First-principles data

OFR2 gives the (101) surface of zirconium titanium germanide (Zr₂TiGe₂) (P4/mbm) (11.6 Å film) an E_vac − E_F of 3.68 eV. rVV10 gives a substitutional Ni impurity at the Sb site in Sb₂Se₂Te (R3̄m) (1 in 26) (remark: doubtful: the moment doesn't fit the electron count, so bands are partly filled on this k-mesh) a calculated energy gap between occupied and unoccupied states of 0.000 eV. r2SCAN+SOC predicts that the (001) surface of silver orthosilicate (P4₂/n) (9.3 Å film) (remark: doubtful: it includes the strain energy of another functional's geometry) has a surface energy γ of 0.75 J/m^2. r²SCAN gives a substitutional Hf impurity at the Sc site in perovskite yttrium scandate (1 in 8) an a of 5.736 Å, a b-axis lattice constant of 7.898 Å, a lattice parameter c of 5.443 Å, a ⟨d_NN⟩ (dopant site, 6-fold coordination) of 2.086 Å and a ΔV_atom/V_atom of 0.669 %. LDA gives a substitutional Ir impurity at the Mo site (site 1 of 2) in δ-molybdenum mononitride (P6₃mc) (12.5% Ir) a density of states within about 0.4 eV of the Fermi energy of 0.385 states/eV per atom. r²SCAN predicts that Ir substituting for Pd in L12 Pd3Sn (Pm-3m) (1 in 24) has an a of 4.000 Å, a ⟨d_NN⟩ (dopant site, 12-fold coordination) of 2.819 Å and a ΔV_atom/V_atom of -0.170 %. PET-OMat-S (machine-learned potential) gives the (100) surface of calcium lanthanum arsenide (CaLa₂As₂) (P4/mbm) (8.0 Å film) a surface energy γ of 1.05 J/m^2. r²SCAN gives intermetallic SrCa₃Zn₂ (P4/mmm) a calculated electronic band gap of 0.00 eV. HSE06 gives the (010) surface of CaMnF6 (C2/m) (14.3 Å film) a mean NN distance of 1.849 Å, a slab thickness between the outermost nuclei of 14.05 Å and a minimum nearest-neighbour distance of 1.728 Å. HSE06 predicts that a substitutional Mo impurity at the Cr site in intermetallic Ta₃W₄Cr (P4/mmm) (1 in 4) has a density of states within about 0.4 eV of the Fermi energy of 0.477 states/eV per atom. r2SCAN+rVV10+SOC gives a substitutional Pb impurity at the Bi site in intermetallic Ba₅Sn₂Bi (Fmmm) (1 in 4) (remark: doubtful: it includes the strain energy of another functional's geometry) a substitution energy of 0.88 eV. PBEsol gives vanadium tungsten nitride (VW₃N₄) (Imm2) an elastic-constant Debye temperature T_D of 609.6 K. r2SCAN+rVV10 gives a neutral Rh-on-Zr antisite in intermetallic ZrMnRh₂ (Fm3̄m) (32-atom cell, from the pure elements) a formation energy E_f of 2.57 eV. LDA gives zinc-blende CdS (F-43m) a calculated widest gap in the density of states around E_F of 0.825 eV and a calculated energy gap between occupied and unoccupied states of 0.825 eV. In experiments on it, the band gap is 2.42 eV (sphalerite, 298 K). PBEsol predicts that the (110) surface of Tl2Se5 (C2/m) (12.3 Å film) has a surface energy γ of 0.16 J/m^2. r2SCAN+rVV10 gives rubidium manganese hydride (Rb₃MnH₅) (I4/mcm) (remark: not the ground state) a max. atomic spin moment m_s of 3.671 μB. HSE06 gives the (110) surface of scandium niobate (C2/c) (9.0 Å film) a conduction band minimum below the vacuum level of 2.25 eV. PBEsol gives a neutral Au interstitial in Au6Ag5Cu (Immm) (36-atom cell) a density of states within about 0.4 eV of the Fermi energy of 0.273 states/eV per atom. LDA predicts that a neutral Ag-on-Al antisite in intermetallic Sc₄Ag₂ZnAl (R3̄m) (32-atom cell) has a density of states within about 0.4 eV of the Fermi energy of 0.979 states/eV per atom. r²SCAN predicts that the (110) surface of intermetallic TiAgZnIn (P4mm) (6.3 Å film) has a surface energy γ of 1.23 J/m^2. SG4 predicts that intermetallic IrPt₂Al₄ (C2/m) has a calculated electronic band gap of 0.00 eV. PET-MAD-S 1.6 (machine-learned potential) predicts that Zr substituting for Y in YAu8Al2 (C2/m) (1 in 4) has a substitution energy of 1.33 eV. PBEsol+DMFT gives a 2D form of lead manganese bromide (PbMnBr₄) (P2/m) (2 layers) a largest persistent d-electron local moment in the paramagnet of 4.883 μB and a maximum instantaneous local moment of a d shell of 4.895 μB. HSE12s gives a 2D form of nickel tantalum sulfide (NiTa₂S₆) (C2/m) (2 layers) (remark: doubtful) a conduction band minimum below the vacuum level of 5.66 eV.